{"formula": "a Si dangling bond (backed by three O) near the interface of SiO2 on Si0.5Ge0.5(001) strained to Si", "case": "3.2 Å into the amorphous SiO2 from interface 2", "xc": "hybrid DFT (HSE06)", "remark": "one site in one model; one charge is only metastable; this method missed its lab check", "mass-weighted displacement ΔQ between the charge states (+1/0) [amu^½ Å]": 3.1}
{"formula": "polar Pca2₁ phase of Hf0.5Zr0.5O2 with 3.12 cat.% Sr and compensating vacancies on 1.56% of O sites", "case": "(111) film, biaxial strain ε = -1%, one quasi-random cation arrangement in a Zr16Hf15SrO63 cell", "xc": "DFT (PBEsol)", "remark": "not checked against measurements", "lattice constant a [Å]": 5.229, "lattice constant b [Å]": 5.025, "lattice constant c [Å]": 5.064}
{"formula": "bare Al(111)", "case": "Cl atom (bonded to Al of the surface) of reacted HCl (split into Cl (on Al) and H (on Al)), coverage 0.91 per nm²", "xc": "PBEsol ΔSCF on r2SCAN+rVV10 geometries", "remark": "not checked against measurements; other products may be lower", "core-level Cl 2p3/2 binding-energy shift (relative to Cl bonded to H in gaseous HCl, after adding the adsorbate-free surface's work function) [eV]": -5.12}
{"formula": "reaction of SiH(CH3)3 with CH3OH to form Si(CH3)3(OCH3) and H2 in the gas phase", "xc": "PBE0-D3(BJ)//ωB97X-D3(BJ)", "remark": "the same calculation in ωB97M-V missed its lab check on activation energies", "activation enthalpy at 298 K (from separated reactants, singlet path) [kJ/mol]": 132.9}
{"formula": "first transition state in the aqueous cleavage of the Si-O bond of Si(CH3)(OH)2-OSiH3 (a cluster model of a low-k organosilicate) by H2SO4", "case": "3 further explicit waters, etchant at 1 mol/L, its parts already together, associative path; at this point: Si-O forms and H transfer", "xc": "B3LYP-D4/C-PCM", "Si-O distance (bond to the leaving group) [Å]": 1.654, "magnitude of the imaginary frequency [cm-1]": 79, "Si-O distance (forming bond) [Å]": 2.132, "angle between the forming bond and the bond to the leaving group [degrees]": 86}
{"formula": "TiSi", "sg": "Pnma, orthorhombic", "case": "point defect N_i", "xc": "r2SCAN + defect scattering theory", "remark": "not checked against measurements; only the initial slope, as a whole at.% may add far less", "residual resistivity in the dilute limit (averaged over directions) [μΩ cm per at.%]": 79.9, "residual resistivity in the dilute limit (along a) [μΩ cm per at.%]": 76.7, "residual resistivity in the dilute limit (along b) [μΩ cm per at.%]": 76.7, "residual resistivity in the dilute limit (along c) [μΩ cm per at.%]": 86.3}
{"formula": "beta-Si3N4", "case": "point defect As_Si, net magnetization 1 μB (q = 0), 0 μB (q = -1), metastable geometry for q = 0", "xc": "DFT (r2SCAN)", "remark": "it has rearranged away from the named sites; one charge is never the lowest (negative U)", "mass-weighted displacement ΔQ between the charge states (0/-1) [amu^½ Å]": 1.04, "largest displacement of an atom between the charge states (0/-1) [Å]": 0.10}
{"formula": "monoclinic (P21/c) Hf0.5Zr0.5O2 with Al on 6.25% of the cation sites and compensating vacancies on 1.56% of the O sites", "case": "clamped to the polar phase's (001) plane at -2% biaxial strain, in its own lowest orientation, one quasi-random Hf15Zr15Al2O63 cell", "xc": "r2SCAN+rVV10", "volume per cation site [Å³]": 33.40, "mean in-plane stress (positive if tensile) [GPa]": -8.3}
{"formula": "amorphous SiO2 with 4.1 Si-CH3 per nm²", "case": "In atom (in C2H6In; bonded to 2 C, and to O of the surface) of reacted InMe3 (split into C2H6In (on O) and CH3 (on Si)), coverage 0.69 per nm²", "xc": "r2SCAN on r2SCAN+rVV10 geometries", "remark": "one small patch, and a learned potential made the glass; other products may be lower", "Bader charge of In (ground state) [e]": 1.35, "Bader charge of In (with the core hole, counting its charge) [e]": 1.75, "adsorbate's gain of Bader electrons with the core hole (which overstates the charge transfer)": 0.18}
{"formula": "GaPdSc", "sg": "Pnma, orthorhombic", "case": "r²SCAN geometry, b < a < c setting", "xc": "HSE06 + Boltzmann transport with a constant mean free path", "remark": "not checked against measurements", "transverse orbital magnetoresistance Δρ/ρ (averaged over three axes, with field times mean free path at 100 T nm) [%]": 2.4, "transverse orbital magnetoresistance Δρ/ρ (averaged over three axes, with field times mean free path at 1000 T nm) [%]": 50, "longitudinal orbital magnetoresistance Δρ/ρ (averaged over three axes, with field times mean free path at 100 T nm) [%]": 0.97, "longitudinal orbital magnetoresistance Δρ/ρ (averaged over three axes, with field times mean free path at 1000 T nm) [%]": 17}
{"formula": "the reaction Me-amd* + HI* → HMe-amd* + I* on Rh(111)", "case": "HMe-amd: N,N'-dimethylacetamidine, Me-amd: N,N'-dimethylacetamidinate", "xc": "rev-vdW-DF2", "remark": "this method missed its lab check", "activation barrier from the separately adsorbed reactants [eV]": 0.20}
{"formula": "2-cation-layer free-standing (0001) slab of hexagonal wurtzite GaN (P63mc)", "case": "2×2 cell, with 1 × (N³⁻ added on the positive face and N³⁻ taken off on the negative face) per 35 Å² cell, faces named by its polarization as cut", "xc": "PBEsol on r2SCAN+rVV10 geometries", "remark": "not checked against measurements; the film left that phase as it relaxed, and what it became depends on the search; the phase may yet survive in DFT", "excess energy per surface area (mean of both faces, relative to the crystal) [J/m²]": 2.245, "energy relative to the bulk wurtzite (P63mc) phase [meV per cation]": 1230.6, "vacuum level at the polarization's positive face minus that at its negative face [eV]": -0.35}